| Compound | System | Functional | Remark | Mo 3d5/2 core-electron binding energy (CEBE) from E_F on a scale anchored to one measured line [eV] | E_B(Mo 3d5/2) − E_B(substrate Mo 3d5/2) [eV] |
|---|---|---|---|---|---|
| bare Mo(110) | surface Mo atom (bonded to H and 10 Mo; level with the adsorbate-free surface's top heavy atom; one of 2 alike) beside reacted H2 (split into 2 × H (on Mo)), coverage 0.89 per nm² | RPBE ΔSCF on r2SCAN+rVV10 geometries | other products may be lower | 227.69 | -0.21 |